{"compound": "bare Mo(110)", "system": "surface Mo atom (bonded to H and 10 Mo, and to C of the adsorbate; 0.1 Å above the adsorbate-free surface's top heavy atom; one of 2 alike) beside the adsorbed product of the step Me* → CH2* + H* (earlier: Me is adsorbed alone), coverage 0.89 per nm²", "method": "PBEsol ΔSCF on r2SCAN+rVV10 geometries", "remark": "the product may have lower forms", "Mo 3d5/2 core-level binding energy relative to E_F (calibrated against one experimental peak) [eV]": 227.82, "ΔBE(Mo 3d5/2) vs. the substrate peak [eV]": -0.08}
{"compound": "hydroxyl-covered (0001) face of alpha-Al₂O₃ bearing 15.3 bridged OH groups per square nanometre", "system": "Mo atom (in C10H24MoN3; bonded to 3 N, and to O of the surface) of the adsorbed product of the step O-H* + Mo(NtBu)2(NMe2)2 → O-Mo(NtBu)2(NMe2)* + HNMe2, surface concentration Γ = 0.73 nm⁻²", "method": "r2SCAN ΔSCF on r2SCAN+rVV10 geometries", "remark": "its lab check passed, but had no case like this; its calibration, in a metal, may not carry over; the product may have lower forms; less sure for a transition metal in a compound", "E_B(Mo 3d5/2) (adsorbate-free surface E_vac = 0, calibrated to one experimental line) [eV]": 235.01}
{"compound": "dried amorphous SiO₂ substrate with exposed, strained silicon sites and 1.4 × 10¹⁴ free OH groups per cm²", "system": "Mo atom (in C6H18MoN3; bonded to 3 N, and to 3 O of the surface) of reacted Mo(NMe2)4 (split into C6H18MoN3 (on O) and C2H6N (on Si)), surface concentration Γ = 0.69 nm⁻²", "method": "r2SCAN ΔSCF on r2SCAN+rVV10 geometries", "remark": "its lab check passed, but had no case like this; one small patch, and a learned potential made the glass; the surface is metastable, as it has a lower form; its calibration, in a metal, may not carry over; other products may be lower; less sure for a transition metal in a compound", "E_B(Mo 3d5/2) (adsorbate-free surface E_vac = 0, calibrated to one experimental line) [eV]": 234.18}
{"compound": "bare Ru(0001)", "system": "Mo atom (in F5Mo; bonded to 5 F, and to Ru of the surface) of the adsorbed product of the step MoF6 → MoF5* + F*, coverage 0.99 per nm²", "method": "r2SCAN ΔSCF on r2SCAN+rVV10 geometries", "remark": "its lab check passed, but had no case like this; its calibration, in a metal, may not carry over; the product may have lower forms; less sure for a transition metal in a compound", "Mo 3d5/2 core-level binding energy relative to E_F (calibrated against one experimental peak) [eV]": 230.01}